Computed values

## InGaZnO4 [P2/m, monoclinic], Ag atom occupying a Ga lattice site (AgGa), cation-ordered cell, M = 1 μB at charge +1, M = 0 μB at charge 0
DD-r2SCAN results
remark: such barriers missed their lab check, and real ones can be far lower
Marcus activation energy for electron capture by the defect in charge state +1: 1.17 eV
classical hole trapping barrier from configuration-coordinate potential energy curves, defect charge 0 before capture: 0.00 eV
Marcus barrier for hole capture in charge state 0: 0.00 eV